Computed values

- Ba<sub>2</sub>PdNiSb<sub>2</sub> (P-6m2), -1.2% equibiaxial strain in (0001): HSE06 volume 28.8 A^3/atom
- MgSc2GeN4 (I-42m), -1% uniaxial strain along [100]: GLLB-SC calculated lowest direct band-gap energy E<sub>dir</sub> 5.253 eV
- LiCa<sub>2</sub>AgCl<sub>6</sub> (R3), -1% equibiaxial strain in (0001): r2SCAN volume 24.3 A^3/atom
- BaBiCuSe<sub>3</sub> (Cmcm): r2SCAN calculated lowest direct band-gap energy E<sub>dir</sub> 1.468 eV
- C<sub>14</sub>H<sub>9</sub>I (Pnma): vdW-DF3-opt1 calculated lowest direct band-gap energy E<sub>dir</sub> 2.419 eV
- LuSF (R-3m), shear strain of +2.25% between the [0001] and [11-20] directions: r2SCAN hole eff. mass (directional harmonic avg.) 0.551 mₑ, strain energy 0.884 meV/atom, shearing stress 0.687 GPa
- SnTeS4 (P1): evGW0@r2SCAN calculated band gap 1.91 eV
- Hg2Zn5Se7 (I-4m2): r2SCAN ΔE<sub>f</sub> -0.66 eV/atom
- ThMn12-type Be<sub>12</sub>Ti: LDA (remark: doubtful: it includes the strain energy of another functional's geometry) ΔE<sub>f</sub> -0.14 eV/atom
- carbon bisulfide (P4<sub>2</sub>/mnm), at a pressure of 1 GPa: LDA volume 20.8 A^3/atom
- Ta<sub>2</sub>Pb (I4/mmm): r2SCAN ΔE<sub>f</sub> 0.29 eV/atom
- Pd<sub>2</sub>CuGa (P4/mmm): HSE06 (remark: without LO-TO splitting) highest optical phonon frequency at Γ 221 cm^-1
- ordered In<sub>0.8</sub>Ga<sub>0.2</sub>N (I-4): SevenNet-l3i5+D3(BJ) (machine-learned potential) lowest zone-center optical phonon frequency (negative if imaginary) 115.8 cm^-1
- Na<sub>4</sub>AgI<sub>5</sub> (R-3m): GW (G₀W₀@r2SCAN) calculated lowest direct band-gap energy E<sub>dir</sub> 4.437 eV
- RbLiCrO4 (P63): AM05 calculated lowest direct band-gap energy E<sub>dir</sub> 3.017 eV
- Cd<sub>2</sub>Pb (Fm-3m): PET-OMat-S (machine-learned potential) volume 30.7 A^3/atom